DFT results

crystal & system & method & remark & shift of the onset of the O K-edge absorption (relative to the same atom without the defect) [eV] & shift of the centroid of the O K-edge absorption (relative to the same atom without the defect) [eV] \\
\hline
a-InGaZnO (In:Ga:Zn = 4:1:1) & O atom (neighbours Ga at 1.85 Å (which has 4 O), In at 2.16 Å (6 O), In at 2.16 Å (5 O); 2.09 Å from the defect) at an O vacancy (charge +2; the missing O was bonded to 2 In and 1 Ga; nearest metals In at 2.1 Å, In at 2.2 Å, Ga at 2.2 Å, In at 3.2 Å and In at 3.9 Å) & r²SCAN with half a core hole & such values missed their lab check; a learned potential made the glass & -0.12 & -0.26 \\